{"compound": "otherwise clean germanium (001)-(2×1) surface", "system": "reaction SiH3* → SiH2* + H* (decomposition of an adsorbed fragment; the group's H moves to a surface Ge atom that is three or more bonds from its site, and its Si atom bonds to a surface Ge atom that is two bonds from its site) at the two atoms of one dimer (Ge-SiH3 and Sn-H), lateral cell area of 2.56 nm²", "method": "RPBE//r2SCAN+rVV10", "remark": "r2SCAN+rVV10 missed its lab check on barriers; a bare dimer is flat rather than buckled in some state; a spin crossing wasn't calculated; a structure isn't fully relaxed", "barrier height [eV]": 1.44, "Ea,rev [eV]": 0.79}
{"compound": "rutile SnO2", "space_group": "P42/mnm", "system": "Mn on Sn's site, charge +1, spin 2, about C2v symmetry, nucleus: Mn with 6 O at 1.85 to 2.05 Å, part of the defect and with the most spin", "method": "HSE06 hybrid DFT", "remark": "transition-metal guests' couplings missed their lab check; the orbital term is left out, and may be large", "⁵⁵Mn isotropic hyperfine coupling constant [MHz]": -100, "dipolar part T of the ⁵⁵Mn hyperfine interaction (A∥ = a_iso + 2T) [MHz]": 4.16}
{"compound": "(2×2) adatom and rest-atom reconstruction of bare Si(111)", "system": "C atom (in C2H6Ga; bonded to 3 H and Ga; one of 2 alike) of reacted GaMe3 (split into C2H6Ga (on Si) and CH3 (on Si)), at a coverage of 0.65/nm²", "method": "r2SCAN on r2SCAN+rVV10 geometries", "remark": "the real surface's full reconstruction is left out; other products may be lower", "ground-state Bader charge of C [e]": -0.40, "Bader charge of C with the core hole (hole charge included) [e]": -1.23, "screening electrons gained by the adsorbate with the core hole (Bader count, which overstates charge transfer)": 0.35}
{"compound": "hexagonal TaN", "space_group": "P-62m", "system": "He bound to the N vacancy, He surrounded by 3 Ta and 1 N, including the cost of creating the vacancy, relative to gas-phase He and pure elemental N", "method": "RPBE on rescaled r2SCAN geometries", "remark": "not checked against measurements", "solution energy without ZPE correction [eV]": 6.85, "solution energy including r2SCAN zero-point energy [eV]": 6.97}
{"compound": "wurtzite ZnO", "space_group": "P63mc", "system": "Ag atom occupying a Zn lattice site next to a Si atom occupying a Zn lattice site (Ag_Zn–Si_Zn), lowest-energy configuration for each charge state", "method": "HSE06 hybrid DFT", "remark": "not checked against measurements", "minimum principal component of the elastic dipole tensor, charge state +1, Fermi level at the valence band maximum (positive for expansion) [eV]": 4.2, "intermediate principal component of the defect elastic dipole in charge state +1, Fermi energy at the valence-band maximum, positive for a defect that expands the host [eV]": 4.8, "largest elastic dipole eigenvalue at charge +1, Fermi energy at the valence-band maximum (positive if the lattice expands) [eV]": 7.4}
{"compound": "Ga-Zn-O in the amorphous phase (Ga:Zn at. ratio 5:1)", "system": "O atom (neighbours Ga at 1.81 Å (which has 4 O), Ga at 1.82 Å (4 O), Zn at 2.09 Å (4 O)), no defects, quench #8, broadening = 1 eV, energy calibrated to expt. ZnO peak", "method": "LAK with a full core hole on r2SCAN geometries", "remark": "such values missed their lab check; a learned potential made the glass", "O K-edge absorption onset at a cross section of 0.25 Mb [eV]": 532.43, "O K-edge absorption centroid position in the 528–548 eV window [eV]": 538.78, "position of the 1st of 2 absorption peaks at the O K edge [eV]": 534.5, "hν at the 2nd of 2 O K-edge absorption maxima [eV]": 538.4}
{"compound": "the reaction Ru(dmbd)(CO)3* → Ru(CO)3* + dmbd* on Al-terminated RuAl(100) precovered with 22.3 Ru per nm²", "system": "1.61 nm² cell, dmbd: 2,3-dimethylbutadiene", "method": "rev-vdW-DF2", "remark": "this method missed its lab check on clean surfaces' barriers; the surface itself rearranges; the layer rearranges into a higher form than its reference, and a lower one may exist; the search may have missed a lower arrangement of the layer; no saddle was found on the path", "barrier along the proposed path, relative to the gas-phase reactant [eV]": -5.29}
{"compound": "Ni interstitial in a-La2Hf2O7", "system": "charge state 0, averaged over the lowest-energy site in each cell", "method": "r2SCAN meta-GGA", "remark": "this method missed its lab check; a learned potential made the glass", "first-neighbour distance of the Ni atom [Å]": 1.79}
{"compound": "gas-phase reaction Hf(N(CH3)2)3Cp + Si(NH2)4 → Hf(N(CH3)2)2(NH2)Cp + Si(NH2)3(N(CH3)2)", "system": "second reactant: a molecular model of an amino group; surface modeled: silicon nitride", "method": "ωB97M-V//ωB97X-D3(BJ)", "remark": "not checked against measurements; DFT didn't confirm the whole path", "enthalpy of the singlet transition state for step 1 of 2 relative to the separated reactants at 298 K [kJ/mol]": -12.3}
{"compound": "amorphous In-Ga-Zn oxide (In:Ga:Zn = 3:1:1)", "system": "In atom (bonded to 6 O; 3.94 Å from the defect) at an O vacancy with one H 2.7 Å away (charge -1; as H on metal; the missing O was bonded to 4 In; the metals nearest to the vacant site are In at 1.9 Å, In at 2.3 Å, In at 2.6 Å, In at 2.7 Å and In at 2.8 Å)", "method": "r2SCAN meta-GGA", "remark": "not checked against measurements; a learned potential made the glass; it may ionize in a larger cell; metals trap two of the electrons, and in HSE06 such forms are almost never as stable as charge +1; without the cell's charged background, about 0.2 eV higher per unit of positive charge; with the core hole its sign may differ", "initial-state chemical shift of the In 1s binding energy from its mean in the defect-free film [eV]": -0.07, "change in the atom's initial-state In 1s binding energy on introducing the defect [eV]": 0.29}
{"compound": "SnS-type SnGeSeTe monolayer with Ge and Te on top and Sn and Se on the bottom", "system": "energy-minimized from a polar starting model", "method": "HSE06 on r2SCAN+rVV10 geometries", "remark": "not checked against measurements", "calculated bandgap energy [eV]": 1.2}
{"compound": "Al3Ti", "space_group": "I4/mmm", "system": "free-standing 0.86 nm diameter [110] nanowire, D022 structure, 20 atoms per repeat, as Al15Ti5", "method": "RPBE on rescaled r2SCAN geometries", "g(EF), electronic density of states per atom at the Fermi level [states/(eV atom)]": 0.825}
{"compound": "hydroxylated α-cristobalite SiO2(101) (single silanols, 4.9 OH/nm²)", "system": "band of the O-H stretch of weakly hydrogen-bonded OH bonded to Si (the 3rd highest in wavenumber of 3 such; one mode per cell) at the reacting site after the step Zr-O-H* + HfCl4 → Zr-O-HfCl3* + HCl (earlier: ZrCl4 binds at O-H and loses Cl as HCl, then H2O replaces the grafted group's Cl with OH, releasing HCl (three times)), A_cell = 1.6 nm²", "method": "DFT (PBEsol)", "remark": "the product may have lower forms", "avg. bond length (stretching bonds) [Å]": 0.988}
{"compound": "beta-Ga2O3", "system": "Be atom occupying a Ga lattice site next to a Mg atom occupying a Ga lattice site (Be_Ga–Mg_Ga), charge -1, spin 1/2, on the Ga site with 4 O at a mean 1.84 Å and the Ga site with 6 O at a mean 2.00 Å, about C1 symmetry, nucleus: Mg with 6 O at 2.00 to 2.17 Å, part of the defect, 2.17 Å from the atom with the most spin", "method": "HSE06 hybrid DFT", "e²qQ/h for ²⁵Mg [MHz]": -5.85, "EFG asymmetry (Vxx − Vyy)/Vzz": 0.81, "local spin population from Voronoi analysis [electrons]": -0.004, "integrated s spin density inside the atomic PAW sphere [electrons]": -0.001, "p-orbital spin population in the atom's PAW sphere [electrons]": -0.001}
{"compound": "the reaction CoH(PF3)4* → CoH(PF3)3* + PF3* on Co/Si-terminated CoSi(100) precovered with 15.4 Si per nm²", "system": "1.56 nm² cell", "method": "RPBE//rev-vdW-DF2", "remark": "the layer is metastable; a lower path, on which other bonds change too, may exist", "reverse barrier height, Eb,rev, from products at infinite separation on the surface [eV]": 1.65, "transition-state energy referenced to the vapour-phase reactant [eV]": 1.93}
{"compound": "gaseous InH2(NEt2)", "system": "name: (diethylamido)dihydridoindium", "method": "binary-encounter-Bethe (BEB) theory on G0W0 levels//ωB97X-D3(BJ)", "remark": "not checked against measurements", "total electron impact ionisation cross-section at 10 eV [Å²]": 0.380, "total electron impact ionisation cross-section at 12 eV [Å²]": 1.11, "total electron impact ionisation cross-section at 15 eV [Å²]": 3.21, "total electron impact ionisation cross-section at 20 eV [Å²]": 7.56, "total electron impact ionisation cross-section at 30 eV [Å²]": 13.7, "total electron impact ionisation cross-section at 50 eV [Å²]": 18.8}
{"compound": "Ti(N(CH3)2)4 adsorbed on Si-terminated C54-TiSi2(111) precovered with 13.2 H per nm²", "system": "lateral cell area: 1.82 nm²", "method": "rev-vdW-DF2", "remark": "the surface itself rearranges; the layer rearranges into a lower form than its reference; the layer has a lower arrangement that the search missed; the search may have missed a lower arrangement of the layer; may include a further rebuilding of the surface", "Bader net charge Q_ads [e]": 0.00, "change in work function due to adsorption [eV]": -1.24, "highest unscaled harmonic adsorbate frequency ω_max [cm-1]": 3045}
{"compound": "bixbyite In2O3", "space_group": "Ia-3", "system": "Mo on In's site next to interstitial F, charge 0, spin 1, on the In site with 6 O at a mean 2.19 Å, about C1 symmetry, nucleus: In with 6 O at 2.13 to 2.22 Å, 3.35 Å from the atom with the most spin", "method": "HSE06 hybrid DFT", "remark": "the sign means little, as η is near 1", "NQCC of ¹¹⁵In [MHz]": 127, "EFG asymmetry (Vxx − Vyy)/Vzz": 0.94}
{"compound": "Ru_3 on single-layer MoTe2", "system": "most stable structure that is 3D or stands on the surface", "method": "r2SCAN+rVV10", "d_min(Ru-Ru) in the cluster [Å]": 2.37, "min. distance to a surface tellurium atom [Å]": 2.44, "total Bader charge of the cluster [e]": -0.19, "cluster net spin magnetic moment from Hirshfeld analysis [Bohr magnetons]": 3.4, "E_adh (vs. isolated cluster at its as-adsorbed geometry, positive if bound) [eV]": 4.02}
{"compound": "trigonal Ta2C", "space_group": "P-3m1", "system": "Bi atom occupying a C lattice site (Bi_C), chemical potentials bounded by the elemental phases or spontaneous vacancy formation, competing compounds not considered", "method": "RPBE on r2SCAN geometries", "remark": "not checked against measurements", "defect formation energy of dissolved Bi, Ta-rich chemical potentials, bulk Bi reference [eV]": 8.93, "defect formation energy of dissolved Bi, C-rich chemical potentials, bulk Bi reference [eV]": 10.92}
{"compound": "Mo diffusion along the (10-13)[1-210] symmetric tilt grain boundary in hcp Ru", "method": "r2SCAN meta-GGA", "remark": "this method missed its lab check", "Q ∥ [1-210] (incl. any defect formation) [eV]": 3.26, "Q ∥ [30-3-2] (incl. any defect formation) [eV]": 4.79, "activation energy in the easiest direction minus the bulk value [eV]": -2.00, "activation energy of the triple product sδD_gb minus that of bulk diffusion (easiest direction) [eV]": -2.27}
{"compound": "In-Zn-O in the amorphous phase (In:Zn at. ratio 1:5)", "system": "Zn atom (with a share of the trapped electrons; neighbours O at 1.95, 2.04 and 2.06 Å; nearest metal Zn at 2.46 Å; 1.81 Å from the defect) at an O vacancy (charge 0; the missing O was bonded to 4 Zn; nearest metals Zn at 1.7 Å, Zn at 1.7 Å, Zn at 1.8 Å, Zn at 2.4 Å and Zn at 3.2 Å)", "method": "HSE06 ΔSCF on r2SCAN geometries", "remark": "not checked against measurements; a learned potential made the glass", "core-electron binding energy shift ΔCEBE of Zn 2p from the Zn mean in the defect-free film [eV]": 0.31}
{"compound": "hydroxylated α-Al2O3(0001) surface with 15.3 nm⁻² of bridging OH", "system": "reaction O-H* + ZrI4 → O-ZrI3* + HI (first ligand exchange), lateral cell size 1.37 nm²", "method": "HSE06-D3(BJ)//r2SCAN+rVV10", "slab LUMO energy relative to vacuum after the reaction step (any gaseous product removed) [eV]": -3.16}
{"compound": "wurtzite AlN", "space_group": "P63mc", "system": "Si atom occupying an Al lattice site next to an Y atom occupying an Al lattice site (Si_Al–Y_Al), charge 0, spin 1/2, about C1 symmetry, nucleus: N with 1 Si at 1.81 Å and 3 Al at 1.90 to 1.96 Å, 1.81 Å from the atom with the most spin", "method": "HSE06 hybrid DFT", "isotropic ¹⁴N hfcc [MHz]": 46.7, "¹⁴N anisotropic hyperfine constant b (A∥ = a + 2b) [MHz]": 2.73, "¹⁴N nuclear quadrupole coupling constant [MHz]": 0.95, "EFG asymmetry (Vxx − Vyy)/Vzz": 0.39, "local spin population from Voronoi analysis [electrons]": 0.080, "integrated s spin density inside the atomic PAW sphere [electrons]": 0.015}
{"compound": "In-Ga-O in the amorphous phase (In:Ga at. ratio 2:1)", "system": "In atom (neighbours O at 2.11, 2.11, 2.15, 2.21 and 2.55 Å; H at 1.79 Å; nearest metal Ga at 3.10 Å; 1.79 Å from the defect) at interstitial H (charge -1; as H on metal; nearest metals In at 1.8 Å, In at 1.8 Å, Ga at 3.0 Å, Ga at 3.1 Å and In at 3.3 Å)", "method": "LAK on r2SCAN geometries", "remark": "such values missed their lab check, which had only other elements; a learned potential made the glass; usually not the lowest form at this charge", "quadrupole coupling constant C_Q of ¹¹⁵In [MHz]": 295, "electric-field-gradient (EFG) asymmetry η": 0.60}
{"compound": "interstitial O near the interface of amorphous HfO2 on amorphous In2O3", "system": "2.9 Å into the amorphous In2O3 from interface 2, bonded to 1 Hf + 2 In at charge +1, bonded to 4 In at charge -2", "method": "HISS", "remark": "one site in one model; shallow levels aren't counted; a stable charge may be missing; the defect moves or rebonds away from this site; a charge may be bound only by the small cell", "equilibrium charge state for EF = E_VBM of a-In2O3 [e]": 1, "q(EF = E_CBM), a-In2O3 [e]": -2}
{"compound": "amorphous In-Ga-Zn oxide (In:Ga:Zn = 2:1:2)", "system": "Zn atom (bonded to 4 O; 3.88 Å from the defect) at interstitial H (charge -1; as a hydroxyl; nearest metals Zn at 2.6 Å, Zn at 2.7 Å, In at 2.7 Å, Ga at 3.0 Å and Zn at 3.2 Å)", "method": "r2SCAN meta-GGA", "remark": "not checked against measurements; a learned potential made the glass; it may ionize in a larger cell; metals trap two of the electrons, and in HSE06 such forms are almost never as stable as charge +1; includes a lasting rearrangement of the glass; without the cell's charged background, about 0.2 eV higher per unit of positive charge; with the core hole its sign may differ", "initial-state chemical shift of the Zn 1s binding energy from its mean in the defect-free film [eV]": 0.50, "change in the atom's initial-state Zn 1s binding energy on introducing the defect [eV]": 0.23}
{"compound": "Si–Ge bond cleavage in Si(GeH3)2(OH)-GeH3 (a cluster model of SiGe) by NH2O⁻ in aqueous solution", "system": "3 added explicit waters, c(etchant) = 1 mol/L, along the associative path", "method": "PBE0-D3(BJ)/SMD//B3LYP-D4", "remark": "this method missed its lab check", "Gibbs free energy of the reactant complex relative to the separated reactants at 25 °C [kJ/mol]": -25.4, "free energy of TS1 (Si–O formation with H transfer) relative to the isolated reactants at 25 °C [kJ/mol]": 20.0, "ΔG(INT1, adduct) at 25 °C relative to separated reactants [kJ/mol]": -3.7, "free energy of intermediate 2, with the bond cleaved and a new group on the centre, relative to the isolated reactants at 25 °C [kJ/mol]": -7.2, "relative Gibbs energy of the third transition state (hydrogen transfer, 25 °C, separated reactants = 0) [kJ/mol]": 1.8, "relative free energy of the product complex (PC) at 25 °C, with the sum of the isolated reactants set to zero [kJ/mol]": -67.5}
{"compound": "reaction Cu(cyclo[CH2CH2CHCHCH2CHCHCH])* → Cu* + cyclo[CH2CH2CHCHCH2CHCHCH]* on Al/Cu-terminated θ-CuAl2(101)", "method": "harmonic transition-state theory on optB88-vdW//rev-vdW-DF2", "remark": "the same calculation in rev-vdW-DF2 missed its lab check on barriers; the saddle has no imaginary mode on a rigid slab; the surface itself rearranges", "log10(kf/s⁻¹) at 200 °C": 6.9, "log10(kf/s⁻¹) at 300 °C": 7.8, "log10(kf/s⁻¹) at 400 °C": 8.4, "log₁₀(k_−1/s⁻¹), reverse step, per site with θ = 1 for each reacting adsorbate, T = 300 °C": 8.1}
{"compound": "cubic IrAl", "space_group": "Pm-3m", "system": "Cr atom occupying an Al lattice site (Cr_Al)", "method": "optB86b-vdW on r2SCAN geometries", "remark": "not checked against measurements", "dissolution energy of Cr with elemental bulk Cr and Al as reference states [eV]": 1.80}
{"compound": "gaseous Nb(iPr)Cl4", "system": "name: tetrachloro(isopropyl)niobium", "method": "PBE0-D3(BJ)//ωB97X-D3(BJ)", "remark": "not checked against measurements", "VIE [eV]": 9.59, "adiabatic ionisation potential (AIP) [eV]": 8.27, "electron affinity at the fixed neutral geometry [eV]": 2.32, "adiabatic electron affinity (AEA) [eV]": 2.66, "anion vertical detachment energy [eV]": 2.91}
{"compound": "sodium-doped CdTe (F-43m) with a dopant concentration of 2.3×10²⁰ atoms/cm³ (1.56% of the cadmium replaced)", "system": "neutral dopant in a periodic supercell, lattice parameters fixed at undoped r2SCAN+rVV10 values, -43m site symmetry", "method": "r2SCAN meta-GGA", "remark": "not checked against measurements", "average distance from Na to its nearest neighbors [Å]": 2.921, "Na off-centering distance [Å]": 0.00, "average nearest-neighbor distance of the replaced atom in the undoped crystal [Å]": 2.822}